1. FeNi2ZnN in P4/mmm: DFT (LDA) net spin moment 0.33 μB/atom
2. VPtGe in P21/m, +3% isotropic strain within the (100) plane: DFT-PBEsol density of states N(E) averaged over approximately EF ± 0.2 eV 0.573 states/eV per atom, E_strain 19.66 meV atom⁻¹, ⟨σ∥⟩ (tension positive) 6.796 GPa
3. InGaSSe in P3m1, -1.5% isotropic strain within the (0001) plane: HSE06+D3(BJ) theoretical electronic band gap 1.76 eV
4. In3AlP3As in Amm2, -2.4% isotropic strain within the (010) plane: hybrid DFT (HSE06) theoretical electronic band gap 1.63 eV
5. HgGaBr4 in P-1, at 3 GPa: r²SCAN+D3(BJ) V/N 27.1 Å3/atom
6. AlAsGeSe in P3m1, lattice fixed to that of AlAsSiSe: HSE06+D3 ⟨dNN⟩ 2.424 Å, average of the 4 shortest interatomic distances from the Ge site 2.435 Å
7. ZnGa2SnN4 in Pmm2: HSE12 theoretical minimum vertical band gap 1.521 eV
8. BaGaAlSe4 in P4/nbm: hybrid DFT (HSE06) theoretical electronic band gap 2.86 eV